DFT results

Formula & System & Theory & Remark & NQCC C_Q for Ga-71 [MHz] & Asymmetry η$_Q$ of the quadrupole coupling tensor \\
\hline
InGaZnO$_4$ in the amorphous phase & Ga atom (bonded to 4 O; 3.22 Å from the defect) at interstitial H (charge +1; as a hydroxyl; nearest metals Zn at 2.5 Å, Zn at 2.5 Å, In at 2.6 Å, In at 2.8 Å and In at 3.1 Å) & r²SCAN & such values missed their lab check; a learned potential made the glass; includes a lasting rearrangement of the glass & 13.3 & 0.38 \\